First-principles data

Calculations on Ir2Sn (space group Pnma, #62) with vdW-DF3-opt2 yield a density of states within about 0.4 eV of the Fermi level of 0.560 states/eV per atom.

With PET-OMat-S (machine-learned potential), we obtain for Fe3CoRh4As8 (space group Cm, #8) a transverse speed of sound in a polycrystal of 2.688 km/s and an elastic Debye temperature of 365.2 K.

With r2SCAN, we obtain for Zn_Ga (site 2 of 5) in In3Ga5N4As4 (space group P3m1, #156) (20% Zn) a lattice constant a of 3.654 Å, a lattice constant c of 25.28 Å, a mean distance from the doped site to its 3 nearest neighbours of 2.153 Å and a change in volume per atom of -0.697 %.

Calculations on Sn_In (site 2 of 3) in YSc3In3N7 (space group Cm, #8) (1 in 9) with r2SCAN yield a substitution energy of 1.37 eV.

Calculations on the (010) surface of ZrTiN (space group C2/m) (4.7 Å film) with r2SCAN+rVV10 yield a surface energy of 2.49 J/m².

With PBEsol, we obtain for Cs_Ra in Ra2SrPtO6 (space group Fm-3m, #225) (1 in 8) a density of states within about 0.4 eV of the Fermi level of 0.664 states/eV per atom.

Calculations on V_Al^0 (site 2 of 3) in CoPtNi3Al3 (space group Pm, #6) (24-atom cell) with r2SCAN yield a density of states within about 0.4 eV of the Fermi level of 0.690 states/eV per atom.

Calculations on Zr_W (site 1 of 3) in Nb2W5C2N5 (space group P-6m2, #187) (6.67% Zr) with r2SCAN yield a lattice constant a of 2.919 Å, a lattice constant c of 19.99 Å, a mean distance from the doped site to its 6 nearest neighbours of 2.237 Å and a change in volume per atom of 0.763 %.